[r2SCAN] CuAgAsP3 (P2_1), temperature: 600, doping: 19: complexity factor at 600 K under 10¹⁹ cm⁻³ electron doping = 2.3, best-to-worst-axis S²σ ratio at 600 K, at the electron concentration that maximises the best-axis S²σ = 1.8, p-type complexity factor N_v*K* at 600 K and p = 10¹⁹ cm⁻³ = 6.3, best-to-worst-axis S²σ ratio at 600 K, at the hole concentration that maximizes the best-axis S²σ = 2.7